Task: estimate the r²SCAN result for LiAsTeO₆ in P3̄1c.
Answer: calculated minimum direct band gap with spin-orbit coupling 3.68 eV

Task: estimate the r2SCAN+rVV10 result for AcAgCl₄ in C2/m.
Answer: calculated minimum direct band gap with spin-orbit coupling 3.14 eV

Q: What does r2SCAN+rVV10 give for Ca₂SbF in Cmce?
A: The calculated minimum direct band gap with spin-orbit coupling is 1.25 eV.

Task: estimate the r2SCAN+rVV10 result for BiAlSe in P2₁/m.
Answer: calculated minimum direct band gap with spin-orbit coupling 0.46 eV